Computed values

Ba3HfTi2O9 [#38] (+2% strain along the [001] axis, no transverse cell relaxation) was studied in rSCAN, where its mean electron mass equals 1.01 electron masses. Within r²SCAN+D3(BJ), Al4P3As [#160] (shear strain of +6.75% between the [1-100] and [0001] directions) is found to have a mean electron mass of 0.33 electron masses. SnGe3Se4 [#6] (+3% biaxial (001) strain at constant perpendicular cell length) was studied in LDA, where its mean electron mass equals 0.26 electron masses. Within PBE, CuGaW2O8 [#3] (-3% strain along the [100] axis, no transverse cell relaxation) (remark: doubtful: the differences between the cells may be largely numerical noise or rounding) is found to have a mean electron mass of 1.60 electron masses. Within rev-vdW-DF2, Pb2SnO3 [#11] (uniaxially strained by -3.6% along [100]) is found to have a mean electron mass of 0.29 electron masses. Within r2SCAN, Rb2KAsF6 [Fm-3m] (+1.5% shear strain between [001] and [110]) (remark: doubtful) is found to have a mean electron mass of 1.29 electron masses. Within PBE+D3(BJ), YTeCl [#186] is found to have a mean electron mass of 0.57 electron masses. Within r2SCAN, Ti4Pt3NiGe4 [#160] ((0001) biaxial strain, ε = +1.5%) (remark: doubtful) is found to have a mean electron mass of 2.41 electron masses. Within PBEsol+D3, Ga4SeS3 [#156] (+1.5% biaxial (0001) strain at constant perpendicular cell length) is found to have a mean electron mass of 0.16 electron masses. HfZrTi2S8 [#38] was studied in PBE (remark: doubtful: the gap is so narrow that the bands may be inverted), where its mean electron mass equals 0.13 electron masses. Within PBEsol, thortveitite-type scandium disilicate is found to have a mean electron mass of 1.91 electron masses. Within r2SCAN, YScAlN3 [#44] (remark: doubtful) is found to have a mean electron mass of 0.33 electron masses.